Simulation summary

Task: estimate the GGA-PBEsol result for the band of the O-H stretch of OH bonded to Si (one mode per cell) at the reacting site after the step O-HfCl3* + MeNH2 → O-HfCl2(NHMe)* + HCl (earlier: HfCl4 binds at O-H and loses Cl as HCl) on α-cristobalite SiO2(101) with a single-silanol density of 4.9 nm⁻² (1.6 nm² cell) (remark: such values missed their lab check in r2SCAN+rVV10; another conformer than in r2SCAN+rVV10; the product may have lower forms).
Answer: band position (harmonic approximation) 3633 cm^-1